First-principles data

Calculations on Mo on As's site in Zn2As2O7 [C2/c] (site 8f at 0.07 0.48 0.87, in the growth that favours it most) with r²SCAN with HSE06 band edges yield a formation energy (charge +1, Fermi level at VBM) of -2.29 eV, a formation energy (charge 0, Fermi level at VBM) of 0.91 eV and a formation energy (charge -1, Fermi level at VBM) of 4.28 eV.
With HSE, we obtain for interstitial H in Ge2TeSe [R3m] an ε(-/0) − Ev of 0.01 eV and an Ec − ε(-/0) of 0.44 eV.
With r²SCAN+rVV10 with HSE06 band edges, we obtain for S on W's site in WMoS4 [P-6m2] (in the growth that favours it most) a formation energy (charge +1, Fermi level at VBM) of 3.71 eV, a formation energy (charge 0, Fermi level at VBM) of 3.42 eV, a formation energy (charge -1, Fermi level at VBM) of 4.34 eV and a formation energy (charge -2, Fermi level at VBM) of 5.77 eV.
With HSE, we obtain for the (010) facet of orthorhombic chromium pentafluoride [Pbcm] (terminated by 2 F, with F and Cr beneath, from the bulk band edges) an electron affinity χ of 7.89 eV.